Calculated properties

FeAl(AsO4)2 (C2)
functional: PBEsol with ACBN0's U's
computed ACBN0 band gap: 2.93 eV

Fe2Rh3Zn (P-3m1)
functional: r²SCAN
bulk modulus B0: 214 GPa

Tm6Ni3Zn2 (I4/mmm)
functional: r²SCAN
volume: 20.2 Å³ per atom

CsSc4As2Te3 (P-6m2)
functional: r²SCAN
surface energy γ of the lowest-energy face in its most stable termination: 0.37 J/m²

HfZr2Cl6 (Cm)
functional: G0W0 with spin-orbit coupling
computed bandgap: 1.48 eV

Mo3As (P4/nmm), (001) surface plane
functional: r²SCAN
E_vac − EF: 4.65 eV

K2Ca4Si8O21 (P-1)
functional: DD-r²SCANH
computed bandgap: 8.72 eV

NdPa4O10 (R-3m), neutral vacancy on the O sublattice
functional: r²SCAN
remark: 4f moments left out
net magnetic moment of the vacancy supercell relative to the pristine supercell: -0.05 Bohr magnetons

Rb2CuVTe4 (Fddd)
functional: r²SCAN+rVV10
total magnetic moment per atom: 0.00 μ_B/atom

Ca2Ir5Ga2 (R-3m), (11-26) surface
functional: r²SCAN
γ_surf: 1.78 J/m²

Pb4Al2O7 (P-3)
functional: vdW-DF-cx
density ρ: 7.36 g cm⁻³
E_hull (compound itself excluded from the hull): 73 meV atom⁻¹

Hf7Nb2N9 (Fm-3m), neutral vacancy on the N sublattice, N-rich
functional: r²SCAN
formation energy E_f: 0.02 eV

TlCu2GeTe4 (I-42m)
functional: r²SCAN+rVV10
bulk modulus B0: 45 GPa

CrMnSi2 (P21)
functional: BEEF-vdW
volume: 12.0 Å³ per atom

ordered Ge0.75Si0.25O2 (C2/m)
functional: r²SCAN
bulk modulus B0: 266 GPa

Sr3Cu3Mn2O4S3 (P2)
functional: r²SCAN+U
volume: 15.8 Å³ per atom

LiNiScWO6 (R3)
functional: HSE
volume: 10.6 Å³ per atom

CaPd4Al (I4/mmm)
functional: r²SCAN
total magnetic moment per atom: 0.00 μ_B/atom

TiGe (I41/amd)
functional: r²SCAN
formation energy: -0.63 eV atom⁻¹

Cu3FeS4 (I-42m)
functional: r²SCAN
maximum local magnetic moment: 3.27 Bohr magnetons
saturation magnetic polarisation Js: 0.25 T
magnitude of the spin polarisation of the Fermi-level density of states: 79 %
min(E_non-FM) − EFM: 112 meV per magnetic atom

MnGa3Nb12O35F (P1)
functional: r²SCAN
formation energy: -2.69 eV atom⁻¹

TiMoN2 (R-3m)
functional: r²SCAN
shear modulus: 154 GPa
tensile modulus: 399 GPa

CuGa (P-6m2)
functional: GGA-PBEsol
formation energy: -0.05 eV atom⁻¹

CaYScHfO6 (Pc)
functional: HSE
formation energy: -3.58 eV atom⁻¹